Simulation summary

crystal, space group, case, method, mean outward relaxation of the nearest neighbours around the defect [Å], largest atomic shift in the host crystal [Å]
calcite (CaCO₃), -, "neutral V_O defect, supercell size: 40 atoms", r2SCAN, -0.296, 0.296
ordered Sc₀.₅In₀.₅N, "P2/m, #10", "neutral Sc_In defect (site 2 of 2), supercell size: 24 atoms", r2SCAN, -0.040, 0.047
AgCu₃Ni₂Sn₂, "Pm, #6", "neutral Ag_Sn defect (site 1 of 2), supercell size: 32 atoms", PBEsol, -0.011, 0.057
D019 MoRh3, P63/mmc, "neutral Rh vacancy, 24-atom cell", PBE, -0.040, 0.069
TiNb, "Cmmm, #65", "neutral Ti_Nb defect, supercell size: 32 atoms", PBE, 0.025, 0.070
sillimanite (Al2SiO5), Pnma, "neutral Al vacancy (4-fold site), 32-atom cell", PBEsol, 0.103, 0.286
WMoSe2Te2, P3m1, "neutral Mo-on-Te antisite (next to 3 W), 24-atom cell", rev-vdW-DF2, -0.145, 0.164
Pt₄Bi₇Sb, "R3, #146", "neutral Pt_Bi defect (site 3 of 3), supercell size: 24 atoms", PBEsol, -0.107, 0.306
ZrTa₂C₃, "P3̄m1, #164", "neutral V_Ta defect, supercell size: 24 atoms", r2SCAN, 0.074, 0.082
ordered Sr₀.₅Ca₀.₅F₂, "P4/mmm, #123", "neutral V_Ca defect, supercell size: 48 atoms", PBEsol, 0.256, 0.267
Mg₆AuAg, "P4/mmm, #123", "neutral V_Au defect, supercell size: 32 atoms", PBEsol, 0.068, 0.149
marcasite-type RuP₂, -, "neutral V_Ru defect, supercell size: 24 atoms", r2SCAN, -0.072, 0.206
Ge4S2SeTe, Pm, "neutral Se vacancy, 32-atom cell", rVV10, -0.459, 0.740
InAl5, C2/m, "neutral Al vacancy (site 1 of 3), 36-atom cell", PBE, -0.068, 0.572
Al2CTe, R3m, "neutral C vacancy, 28-atom cell", PBEsol, 0.125, 0.715
ordered Cd₀.₅Zn₀.₅Se₀.₅Te₀.₅, "Cm, #8", "neutral Cd_Te defect (site 2 of 3), supercell size: 24 atoms", r2SCAN, -0.063, 0.826